DFT results

Within HSE, the point defect Pd<sub>Si</sub> in 4H-SiC (4H polytype, charge -2, spin 1, on the hexagonal site of Si, about C3v symmetry, nucleus: Si with 4 C at 1.83 to 1.90 Å, 3.07 Å from the atom with the most spin, mean of 6 alike) (remark: the ground state is unsure; the isotropic part lacks core polarization) is found to have a ²⁹Si principal hyperfine coupling constant (smallest in magnitude) of 1.48 MHz, a ²⁹Si hyperfine parameter A<sub>2</sub> (principal values ordered by magnitude) of 2.01 MHz and a ²⁹Si A-tensor eigenvalue of greatest magnitude of 2.45 MHz.